First-principles data

compound & symmetry & theory & cell volume per atom [Å3/atom] \\
\hline
C6H10ClNPbS2 & P-1 & HSE06+D3 & 12.1 \\
cadmium tin phosphide & P$\bar{4}$m2 & r2SCAN & 25.5 \\